A surface Ge atom (bonded to 4 Ge, and to Mo of the adsorbate; 1.8 Å below the adsorbate-free surface's top heavy atom) beside the adsorbed product of the step MoO2Cl2 → MoO2Cl* + Cl* on bare Ge(100) in the p(2×2) buckled-dimer reconstruction (surface coverage 0.78 nm⁻²) was studied in r²SCAN on r²SCAN+rVV10 geometries (remark: the product may have lower forms), where its Q_Bader of Ge (ground state) equals -0.23 e and its Bader charge on Ge in the core-hole state, including the charge of the hole equals -0.52 e.